crystal	symmetry	system	theory	remark	formation enthalpy [eV]
ScCo4Al8	No. 139	neutral point defect Co_Al (next to 6 Al and 4 Co), 26-atom supercell, referenced to the pure elements	DFT (LDA)	doubtful: it includes the strain energy of another functional's geometry	0.71
TaIr5	No. 65	neutral point defect Vac_Ta, 36-atom cell, Ta-rich growth conditions	PET-MAD-S 1.6 (machine-learned potential)	-	4.96